First-principles data

Mn4SiC2As (space group P-6m2, #187)
functional: DFT (LDA)
remark: not the ground state; doubtful
polycrystalline shear wave velocity: 3.186 km s⁻¹
Debye temperature from elastic constants: 493.0 K

C6H18Cr2N12 (space group R-3), at 4 GPa
functional: rVV10
maximum local spin moment: 2.628 μ_B

ordered Sn0.25Si0.75O2 (space group C2, #5)
functional: N12
E_form: -2.54 eV per atom

Mg4P2ClI (space group R-3m, #166)
functional: PET-MAD-S 1.6 (machine-learned potential)
elastic stiffness c11: 105.9 GPa
elastic stiffness c12: 35.89 GPa
elastic stiffness c13: 19.37 GPa
elastic stiffness c33: 93.72 GPa
elastic stiffness c44: 6.82 GPa

CrTi2NbN4 (space group Cm, #8), spiral order, spins rotating in 120° steps
functional: BLYP
DOS within ~0.4 eV of EF: 0.476 states/eV per atom
maximum local spin moment: 2.162 μ_B

AgAu2In (space group Cmc2_1, #36)
functional: WC
calculated E_gap: 0.00 eV

Pb3GeS2SeTe (space group I4mm, #107)
functional: PET-MAD-S 1.6 (machine-learned potential)
lowest q = 0 optical phonon frequency ν_opt (minus sign if imaginary): -158.1 cm-1

LiSc2OsO6 (space group P21/c), +0.5% biaxial strain in the (001) plane
functional: hybrid DFT (HSE06)
net magnetization: 0.30 μB per atom

NaBiTi2O6 (sodium bismuth titanate) (space group P4mm, #99)
functional: AM05
remark: doubtful: it relaxed to a cell whose proportions differ from the given one's by over 8%
E_form: -2.56 eV per atom

PtS (platinum(II) sulfide) (space group P4_2/m, #84), +1.5% shear, axes [100] and [001]
functional: BLYP
calculated E_gap: 0.20 eV
expt.: unstrained PtS (tetragonal, B17, P42/mmc): optical gap 0.8 eV (polycrystal)

Pb5HgSeTe5 (space group P3m1, #156)
functional: GFN1-xTB (tight binding)
elastic stiffness c44: 88.27 GPa
isotropic Poisson ratio (VRH): 0.299
longitudinal sound velocity vl (polycrystalline): 3.948 km s⁻¹
polycrystalline shear wave velocity: 2.112 km s⁻¹
Debye temperature from elastic constants: 228.9 K

WPt3 (space group Pm-3n, #223)
functional: DFT (LDA)
remark: doubtful: it includes the strain energy of another functional's geometry
E_form: -0.12 eV per atom

Ti2Nb6C4AsP3 (space group Cm, #8)
functional: SevenNet-0 (machine-learned potential)
E_form: -0.84 eV per atom

Lu2InGa2N5 (space group I4mm)
functional: DFT (r2SCAN)
CBM effective mass: 0.24 m0

CaMg2CrSe4 (space group Fmmm)
functional: hybrid DFT (HSE06)
remark: not the ground state
maximum local spin moment: 3.689 μ_B

Ba3SrPb2O8 (space group Amm2, #38), same cell size and shape as Ba3SrSn2O8
functional: hybrid DFT (HSE06)
calculated E_gap: 2.62 eV